{"formula": "AgRu2Sc3", "sg": "P4/mmm", "xc": "r²SCAN", "remark": "metallic, and in good metals electrons carry most of the heat", "bulk-to-shear modulus ratio": 2.36, "longitudinal acoustic velocity [km/s]": 5.09, "transverse speed of sound [km/s]": 2.65, "average speed of sound [km/s]": 2.96, "θD [K]": 340, "minimum lattice contribution to the thermal conductivity [W/m-K]": 0.86}
{"formula": "Y2BiTeO8", "sg": "Cmmm", "xc": "r²SCAN", "real part of the relative permittivity at 633 nm": 3.6, "ε″(633 nm)": 0.77}
{"formula": "MoCr2Ga", "sg": "P42/mmc", "xc": "r²SCAN", "electron occupation of the 4p subshell per gallium atom": 2.5, "barycentre of the filled part of the Ga 4p band referenced to the Fermi energy [eV]": -3.30}
{"formula": "BaO6TaTe", "sg": "P-31c", "xc": "r²SCAN", "C_abs/V of a small sphere in water (400–700 nm) [μm²/μm³]": 6.9, "C_abs/V of a small sphere in water (700–1350 nm) [μm²/μm³]": 0.88}
{"formula": "FeLi3O14P4V", "sg": "P1", "xc": "r2SCAN+U", "magnetic moment [μ_B/atom]": 0.26}
{"formula": "F6FeGaK", "sg": "C2/c", "xc": "r2SCAN+U", "magnetic moment [μ_B/atom]": 0.44}
{"formula": "Cd2F7K2", "sg": "Cmmm", "xc": "r²SCAN", "calculated E_gap [eV]": 0.00}
{"formula": "Cr2SnTe4", "sg": "Fd-3m", "xc": "r2SCAN+rVV10", "calculated E_gap [eV]": 0.00}
{"formula": "BiO4Pd2", "sg": "P-1", "xc": "r²SCAN", "mean atomic volume [Å³/atom]": 12.9}
{"formula": "Br2Pb2S", "sg": "Cmcm", "xc": "r2SCAN+rVV10", "average electron effective mass [m_e]": 0.39}
{"formula": "LaYO2(O2)", "sg": "Cm", "xc": "r²SCAN", "r2SCAN band gap before spin-orbit correction [eV]": 4.11}
{"formula": "O12PtTl2U3", "sg": "R-3m", "xc": "r²SCAN", "m* of holes parallel to the (001) plane [m_e]": 1.3, "effective mass of holes in the c direction [m_e]": 2.7}
{"formula": "C2NaNiO6", "sg": "R-3", "xc": "r2SCAN+U", "Bader partial charge averaged over Na sites [e]": 0.90, "Bader partial charge averaged over Ni sites [e]": 1.49, "Bader partial charge averaged over C sites [e]": 2.41, "Bader partial charge averaged over O sites [e]": -1.20}
{"formula": "Co2NbPd", "sg": "P4/mmm", "xc": "r²SCAN", "magnitude of the Co quadrupole coupling constant [MHz]": 6.34, "highest Co NQR frequency [MHz]": 1.33, "electric field gradient (EFG) Vzz at palladium nuclei [×10²¹ V/m²]": -2.76, "EFG asymmetry parameter η at the Pd site": 0.00, "magnitude of the Pd quadrupole coupling constant [MHz]": 44.0, "highest Pd NQR frequency [MHz]": 13.2}
{"formula": "AuCoTa", "sg": "I4mm", "xc": "r²SCAN", "formation energy from the elements [eV per atom]": -0.10}
{"formula": "platinum monoboride (PtB)", "sg": "P-1", "xc": "r²SCAN", "C44 [GPa]": 146, "C55 [GPa]": 88.2, "C66 [GPa]": 115, "C14 [GPa]": -27.3, "C15 [GPa]": -15.2, "C16 [GPa]": 23.4}
{"formula": "Ga2PtTi3", "sg": "P4/mmm", "xc": "r²SCAN", "reflectance at a wavelength of 450 nm [%]": 48, "reflectance at a wavelength of 550 nm [%]": 52, "reflectance at a wavelength of 633 nm [%]": 54, "reflectance at a wavelength of 650 nm [%]": 54}
{"formula": "F3Sr", "sg": "Cmcm", "xc": "r²SCAN", "average atomic basin volume of strontium from Bader analysis [Å3]": 15.9, "average atomic basin volume of fluorine from Bader analysis [Å3]": 13.8}
{"formula": "GeRuY2", "sg": "P2_1/m", "xc": "r²SCAN", "Ru–Ge nearest-neighbor distance [Å]": 2.54, "Y–Ru nearest-neighbor distance [Å]": 2.82}
{"formula": "MnNbTaW", "sg": "P4mm", "xc": "r²SCAN", "magnitude of the Nb quadrupole coupling constant [MHz]": 5.63, "highest Nb NQR frequency [MHz]": 0.938, "electric field gradient (EFG) Vzz at tungsten nuclei [×10²¹ V/m²]": 8.53, "EFG asymmetry parameter η at the W site": 0.00, "electric field gradient (EFG) Vzz at manganese nuclei [×10²¹ V/m²]": -2.07, "EFG asymmetry parameter η at the Mn site": 0.00}
{"formula": "Na5FeF8", "sg": "Cmmm", "xc": "r2SCAN+U", "absolute difference between majority- and minority-spin VBM energies [eV]": 0.60, "spin splitting between the conduction band edges [eV]": 2.63}
{"formula": "O6ScSr2W", "sg": "P-1", "xc": "r2SCAN+U", "compression modulus [GPa]": 164}
{"formula": "CuNb2O6", "sg": "P-1", "xc": "r2SCAN+U", "electric field gradient (EFG) Vzz at copper nuclei [×10²¹ V/m²]": -14.3, "EFG asymmetry parameter η at the Cu site": 0.10, "magnitude of the Cu quadrupole coupling constant [MHz]": 75.9, "highest Cu NQR frequency [MHz]": 38.0, "electric field gradient (EFG) Vzz at niobium nuclei [×10²¹ V/m²]": 8.44, "EFG asymmetry parameter η at the Nb site": 0.81}
{"formula": "Y6C2OSe3", "sg": "C2/m", "xc": "r²SCAN", "formation energy from the elements [eV per atom]": -1.78}